Computed values

InHF in C2/m / r2SCAN+rVV10 / reflectivity (450 nm): 38 % / reflectivity (550 nm): 34 % / reflectivity (633 nm): 33 % / reflectivity (650 nm): 33 %
SnPtDy in P-62m / r²SCAN / reflectivity (450 nm): 41 % / reflectivity (550 nm): 49 % / reflectivity (633 nm): 55 % / reflectivity (650 nm): 56 %
AuCuCa in P-6m2 / r²SCAN / reflectivity (450 nm): 46 % / reflectivity (550 nm): 52 % / reflectivity (633 nm): 55 % / reflectivity (650 nm): 54 %
W3NbTa4 in Pmmm / r²SCAN / reflectivity (450 nm): 49 % / reflectivity (550 nm): 48 % / reflectivity (633 nm): 53 % / reflectivity (650 nm): 55 %
Al3Ga2Ag4 in P3m1 / r²SCAN / reflectivity (450 nm): 78 % / reflectivity (550 nm): 85 % / reflectivity (633 nm): 86 % / reflectivity (650 nm): 85 %
SnRu2Ce2 in Cmmm / r²SCAN / reflectivity (450 nm): 56 % / reflectivity (550 nm): 57 % / reflectivity (633 nm): 60 % / reflectivity (650 nm): 60 %
Ru6HfCaB4 in Pmmm / r²SCAN / reflectivity (450 nm): 44 % / reflectivity (550 nm): 44 % / reflectivity (633 nm): 53 % / reflectivity (650 nm): 53 %
SrGaSi in P63/mmc / r²SCAN / reflectivity (450 nm): 45 % / reflectivity (550 nm): 37 % / reflectivity (633 nm): 31 % / reflectivity (650 nm): 32 %
Al3FeHf2 in R-3m / r²SCAN / reflectivity (450 nm): 49 % / reflectivity (550 nm): 50 % / reflectivity (633 nm): 51 % / reflectivity (650 nm): 52 %
Ga3CuCa4 in Pmm2 / r²SCAN / reflectivity (450 nm): 51 % / reflectivity (550 nm): 55 % / reflectivity (633 nm): 62 % / reflectivity (650 nm): 63 %
Pd5MgSi in P4/mmm / r²SCAN / reflectivity (450 nm): 58 % / reflectivity (550 nm): 56 % / reflectivity (633 nm): 58 % / reflectivity (650 nm): 58 %
ScZrZnGa in F-43m / r²SCAN / reflectivity (450 nm): 51 % / reflectivity (550 nm): 53 % / reflectivity (633 nm): 58 % / reflectivity (650 nm): 58 %
ThBC in P4122 / r²SCAN / reflectivity (450 nm): 32 % / reflectivity (550 nm): 37 % / reflectivity (633 nm): 44 % / reflectivity (650 nm): 44 %
In5CoCe in P4/mmm / r²SCAN / reflectivity (450 nm): 57 % / reflectivity (550 nm): 60 % / reflectivity (633 nm): 60 % / reflectivity (650 nm): 60 %
CaSrN in P21/m / r2SCAN+rVV10 / reflectivity (450 nm): 24 % / reflectivity (550 nm): 20 % / reflectivity (633 nm): 20 % / reflectivity (650 nm): 19 %
Cu3Au4Al2 in C2/m / r²SCAN / reflectivity (450 nm): 57 % / reflectivity (550 nm): 65 % / reflectivity (633 nm): 74 % / reflectivity (650 nm): 76 %
β-Bi2Rh / r2SCAN+rVV10 / reflectivity (450 nm): 50 % / reflectivity (550 nm): 51 % / reflectivity (633 nm): 53 % / reflectivity (650 nm): 53 %
Al2Au9Sr in I41/amd / r²SCAN / reflectivity (450 nm): 56 % / reflectivity (550 nm): 75 % / reflectivity (633 nm): 82 % / reflectivity (650 nm): 82 %
AuLa4Te2Se in P2/m / r2SCAN+rVV10 / reflectivity (450 nm): 22 % / reflectivity (550 nm): 19 % / reflectivity (633 nm): 33 % / reflectivity (650 nm): 36 %
IrV6Ge in Pm-3 / r²SCAN / reflectivity (450 nm): 63 % / reflectivity (550 nm): 65 % / reflectivity (633 nm): 65 % / reflectivity (650 nm): 65 %
Au5Sr2Si3 in Ibam / r²SCAN / reflectivity (450 nm): 56 % / reflectivity (550 nm): 61 % / reflectivity (633 nm): 62 % / reflectivity (650 nm): 62 %
GaZnCuTa in Pmmm / r²SCAN / reflectivity (450 nm): 47 % / reflectivity (550 nm): 41 % / reflectivity (633 nm): 40 % / reflectivity (650 nm): 40 %
Bi2Pt7YP2 in I4/mmm / r²SCAN / reflectivity (450 nm): 59 % / reflectivity (550 nm): 60 % / reflectivity (633 nm): 58 % / reflectivity (650 nm): 59 %
Al2Pt2MgSc in P-3m1 / r²SCAN / reflectivity (450 nm): 44 % / reflectivity (550 nm): 51 % / reflectivity (633 nm): 58 % / reflectivity (650 nm): 59 %
SnUTe in P4/nmm / r2SCAN+rVV10 / reflectivity (450 nm): 36 % / reflectivity (550 nm): 34 % / reflectivity (633 nm): 40 % / reflectivity (650 nm): 42 %
CaMgAgZn2 in Imm2 / r²SCAN / reflectivity (450 nm): 68 % / reflectivity (550 nm): 80 % / reflectivity (633 nm): 87 % / reflectivity (650 nm): 87 %
CrNi6Ga in P4/mmm / r²SCAN / reflectivity (450 nm): 64 % / reflectivity (550 nm): 68 % / reflectivity (633 nm): 70 % / reflectivity (650 nm): 70 %
GaPd2Sc3 in P4/mmm / r²SCAN / reflectivity (450 nm): 35 % / reflectivity (550 nm): 46 % / reflectivity (633 nm): 51 % / reflectivity (650 nm): 53 %
Cu5Ca in R32 / r²SCAN / reflectivity (450 nm): 50 % / reflectivity (550 nm): 49 % / reflectivity (633 nm): 56 % / reflectivity (650 nm): 59 %
CuPt4Pd3 in C2/m / r²SCAN / reflectivity (450 nm): 68 % / reflectivity (550 nm): 73 % / reflectivity (633 nm): 76 % / reflectivity (650 nm): 76 %
GaAgSr2 in P4/mmm / r²SCAN / reflectivity (450 nm): 52 % / reflectivity (550 nm): 58 % / reflectivity (633 nm): 58 % / reflectivity (650 nm): 55 %
Au2LaSr in Amm2 / r²SCAN / reflectivity (450 nm): 36 % / reflectivity (550 nm): 51 % / reflectivity (633 nm): 60 % / reflectivity (650 nm): 61 %